Within DFT (LDA), a (001) film of Cu (about 14 Å thick) (remark: doubtful) is found to have a DOS near EF (about ±0.2 eV) of 0.316 states/eV per atom. Within DFT-PBE, the (111) surface of diamond-cubic Ge (Fd-3m) (9.8 Å film, hydrogen-capped) is found to have an E_vac − E_CBM of 3.8 eV. A neutral vacant Na site in α-sodium aluminum dioxide ((0001) biaxial strain ε = +1.2% (indexed on the ordered crystal's axes), 28 atoms per cell) was studied in DFT-PBE, where its average nearest-neighbor outward relaxation at the defect site equals 0.043 angstrom and its largest host-atom relaxation distance equals 0.094 angstrom. Within DFT-PBE, beta-YPS(110) surface (film thickness 16.3 Å) is found to have an E_vac − E_CBM of 2.1 eV.